Simulation summary

We ran MACE-MPA-0 (machine-learned potential) on a (001)-oriented Bi2SO6 surface [No. 15] (3.9 Å slab) and found that its surface energy is 0.38 J/m². We ran GGA-PBEsol on ruthenium substituting for tungsten (Ru_W) in D019 WIr3 [No. 194] (1 in every 6 substituted) and found that its density of states within about 0.4 eV of the Fermi level is 0.693 states/eV per atom. We ran r2SCAN meta-GGA on the (110) surface of PtCuAl [F-43m] (6.1 Å film) and found that its density of states within about 0.2 eV of the Fermi level is 0.294 states/eV per atom. We ran GGA-PBEsol on Rb5KMo2Se8 [P-42m] and found that its volume is 33.5 Å³ per atom. When a (100)-oriented Al3B2As5 surface [No. 119] (3.7 Å slab) is calculated with r2SCAN meta-GGA, the mean distance to the nearest neighbour is 2.181 Å, the distance between the film's outermost nuclei is 3.823 Å and the shortest distance between two atoms is 1.948 Å. We ran r2SCAN meta-GGA on cadmium substituting for thallium (Cd_Tl) (next to 2 At and 4 Br) in Tl4Br3At [No. 65] (1 in every 16 substituted) and found that its substitution energy is 1.37 eV. We ran HSE06 hybrid DFT on I substituting for S in Ag4TeO4S [P213] (1 in 4) (remark: doubtful) and found that its computed widest gap near the Fermi level is 0.857 eV. We ran optB88-vdW on a (110)-oriented intermetallic Ti4TaRu surface [No. 12] (11.6 Å slab) and found that its work function is 2.94 eV.